With r2SCAN meta-GGA, we obtain for HfAsO<sub>4</sub>F (space group C2/m, No. 12) a heat of formation of -2.69 eV atom⁻¹. With rev-vdW-DF2, we obtain for ZrNbSn<sub>2</sub>Te<sub>8</sub> (space group Pm, No. 6) (remark: doubtful: the average over energy may be far from the value at the Fermi level itself, and can even change the other way) a density of states within about 0.4 eV of the Fermi energy of 0.520 states/eV per atom. With PET-MAD-S 1.6 (machine-learned potential), we obtain for dhcp Al (+2.25% biaxial strain parallel to (0001), zero out-of-plane strain) a min. optical phonon freq. at Γ (imag. as negative) of 79.55 cm⁻¹. Calculations on MgHg<sub>3</sub>Se<sub>4</sub> (space group Amm2, No. 38) with ωB97X yield a computed bandgap of 4.51 eV. Calculations on MgZnSiO<sub>4</sub> (space group Cm, No. 8) with HSE06+BSE yield a R at 589 nm of 9.016 % and a refractive index at a wavelength of 589 nm of 1.858. With DFT (PBEsol), we obtain for ZnVAlO<sub>4</sub> (space group Imma, No. 74) (nonmagnetic calculation) (remark: doubtful: it relaxed to a cell whose proportions differ from the given one's by over 8%) a density of states within about 0.4 eV of the Fermi energy of 0.594 states/eV per atom and a total energy referenced to the ferromagnetically initialised calculation of 425.1 meV per V atom. With PET-MAD-S 1.6 (machine-learned potential), we obtain for Al<sub>6</sub>P<sub>3</sub>AsSb<sub>2</sub> (space group P3m1, No. 156) an atomic volume of 23.7 Å^3/atom. With SevenNet-l3i5 (machine-learned potential), we obtain for PbCd2SnS4 (space group Pmmm) a Hill shear modulus of 25.68 GPa, a Hill-averaged Young's modulus of 67.33 GPa, a Hill-averaged Poisson ratio of 0.311, a longitudinal wave speed c<sub>L</sub> in a polycrystal of 3.938 km s⁻¹, a transverse elastic wave velocity in the polycrystal of 2.063 km s⁻¹ and an elastic Debye temperature θ<sub>D</sub> of 240.3 K. Calculations on Fr<sub>2</sub>TeCl<sub>6</sub> (space group Fm-3m, No. 225) ((110) plane strained biaxially by +2.4%) with r2SCAN meta-GGA yield an absorption edge at α = 10 μm⁻¹ of 3.214 eV, a R at 589 nm of 12.50 %, a refractive index at a wavelength of 589 nm of 2.094, an imaginary refractive index (589 nm) of 0.000, a refractive index at a wavelength of 193 nm of 0.380 and an imaginary refractive index (193 nm) of 0.092. With HSE06+BSE, we obtain for GeH<sub>3</sub>Cl (space group Cmc2<sub>1</sub>, No. 36) (at p = 1 GPa) an electron–hole binding energy of the lowest direct excitonic state of 1.131 eV, an optical gap (lowest bright exciton) of 5.050 eV and a refractive index at 589 nm including excitonic effects of 1.879. Calculations on 1T-SiTe<sub>2</sub> (space group P-3m1, No. 164) (under uniaxial strain of +1.2% in the [1-100] direction) with r2SCAN+D3(BJ) yield a density of states within about 0.2 eV of the Fermi energy of 0.398 states/eV per atom, a ⟨v<sub>F</sub>⟩ of 4.999 10⁵ m/s, a strain-induced change in total energy of 0.678 meV atom⁻¹ and an axial stress under uniaxial loading (tensile positive) of 0.664 GPa. With r2SCAN+rVV10, we obtain for CoNiCl<sub>6</sub> (space group R-3m, No. 166) (remark: doubtful: it includes the strain energy of another functional's geometry) a total-energy difference E − E(ordered P-31m) of -0.394 meV atom⁻¹.